Simulation summary

Task: estimate the HSE result for a neutral Ba vacancy (9-fold site) in Ba3LaFe2O9 (space group P-3m1) (30-atom cell, from the pure elements) (remark: doubtful: it includes the strain energy of another functional's geometry).
Answer: defect formation enthalpy ΔH_f 8.47 eV

Task: estimate the GGA-PBEsol result for Ba4SbTe2Br(1 0 0) surface (space group I4/mmm, no. 139) (film thickness 10.3 Å).
Answer: ionization energy 3.21 eV

Q: What does r²SCAN give for Zn4PtHf5(1 0 1) surface (space group P4/mmm, no. 123) (film thickness 12.9 Å)?
A: The surface energy per unit area is 1.96 J/m².

Q: What does PET-OMat-S (machine-learned potential) give for Ni2ZrHf2Si3 (space group C2/m, no. 12)?
A: The ΔE_f is -0.89 eV/atom.